Computed values

Sr2NiPt4Sb3 (P-4m2); r2SCAN meta-GGA; Sr 4d PDOS at EF (states/eV/Sr atom) 0.36; Ni 3d PDOS at EF (states/eV/Ni atom) 1.24; Pt 5d PDOS at EF (states/eV/Pt atom) 0.34; Sb 5s PDOS at EF (states/eV/Sb atom) 0.045; Sb 5p PDOS at EF (states/eV/Sb atom) 0.42